Computed values

| Crystal | Symmetry | System | Method | Result |
|---|---|---|---|---|
| orthorhombic CrFePtPd | Pmm2, no. 25 | on the lattice of CrFePtNi | DFT-PBEsol | electronic density of states near the Fermi level (within about 0.4 eV) 0.911 states/eV per atom; highest spin moment of any atom 2.503 μ_B |
| AlZn | P-6m2 | - | DFT-PBEsol | electronic density of states near the Fermi level (within about 0.2 eV) 0.340 states/eV per atom |
| orthorhombic Pb2PNbO6 | Pmm2, no. 25 | on the lattice of Pb2AsNbO6 | revPBE | calculated bandgap 0.17 eV |
| VMoSe3Te | P3m1 | on the lattice of WMoSe3Te | DFT (LDA) | magnetic moment per atom 0.11 μB/atom |